DFT results

compound  symmetry  theory  remark  formation enthalpy [eV per atom]  experiment
TaCo₂B₄  Immm  PET-OMat-S (machine-learned potential)  -  -0.50  -
MoPt₂Ag  P4/mmm  r2SCAN+SOC  -  -0.23  -
Sc5In4Ga  P4/mmm  r2SCAN  -  -0.57  -
MgPb₃Sn₂Se₆  P3m1  PET-OMat-S (machine-learned potential)  -  -0.62  -
V3WIr4  Imm2  PET-OMat-S (machine-learned potential)  -  -0.42  -
Co₂Cu₂Ag₃Al  P4mm  MACE-MPA-0 (machine-learned potential)  -  0.11  -
LaCoBN  P4/nmm  r2SCAN  -  -0.98  -
cubic chromium(III) nitride  -  r2SCAN+rVV10  not the ground state; doubtful: it includes the strain energy of another functional's geometry  -0.81  formation enthalpy -117.2 kJ/mol (298 K)
Ti5WGe2Si2  Cmmm  HSE06  doubtful: it includes the strain energy of another functional's geometry  -0.39  -
ZrTaAu₈  Cmmm  PBEsol  doubtful: it relaxed to a cell whose proportions differ from the given one's by over 8%  -0.17  -
MgHg₂Te₃  Imm2  r2SCAN  -  -0.47  -
AgCo₄MnTe₇Se  R3m  MACE-MPA-0 (machine-learned potential)  -  -0.18  -